Computed values

Within hybrid DFT (HSE06), N on Ge's site with added H near the interface of pseudomorphic Si0.5Ge0.5 on Si(001) (3.1 angstroms inside the Si₀.₅Ge₀.₅ from interface 1) (remark: one site in one model; the passivant doesn't stay bonded at the defect; not checked against measurements) is found to have an E_bind(H) referenced to H interstitial 8.1 Å deep in Si₀.₅Ge₀.₅, EF at valence-band maximum of Si₀.₅Ge₀.₅, positive for binding of 1.66 eV and a binding energy of H (positive for bound) referenced to the H interstitial 8.1 Å deep in Si₀.₅Ge₀.₅, EF at midgap of Si₀.₅Ge₀.₅ of 1.78 eV.